Calculated properties

r²SCAN gives O on As's site at the B core of the 30° Shockley partial in BAs (F-43m) (Burgers vector 1/6⟨112⟩, line along ⟨110⟩, glide plane (111), core structure: glide set, with its core atoms paired along the line, one defect per 13.5 Å of line) a distance from O to its nearest atom (at the core, charge 0) of 1.42 Å, a Löwdin charge of O (at the core, charge 0) of -0.42 e, a Hirshfeld moment of O (at the core, charge 0) of 0.03 μB, a distance of its best site from the core's centre (charge 0) of 1.9 Å and an excess Voronoi volume of its best site in the clean core (charge 0) of 12.3 %.

r²SCAN predicts that O on C's site at the Si core of the Frank partial of vacancy type in SiC (P63mc) (4H polytype, Burgers vector 1/4[0001], line along ⟨11-20⟩, fault plane (0001), lowest core structure found, one defect per 12.3 Å of line) has a distance from O to its nearest atom (at the core, charge 0) of 1.76 Å, a Löwdin charge of O (at the core, charge 0) of -0.71 e, a distance of its best site from the core's centre (charge 0) of 4.4 Å and an excess Voronoi volume of its best site in the clean core (charge 0) of -5.5 %.